First-principles data

The complex formed by a Ti-on-In substitution and a native O interstitial in bixbyite indium(III) oxide (charge +2, spin 1/2, on the In site with 6 O at a mean 2.19 Å, about C1 symmetry, nucleus: In with 6 O at 2.08 to 2.29 Å, 3.21 Å from the atom with the most spin) was studied in r2SCAN on HSE06 geometries, where its CQ(¹¹⁵In) equals 165 MHz and its atomic spin population (Voronoi partitioning) equals -0.001 electrons.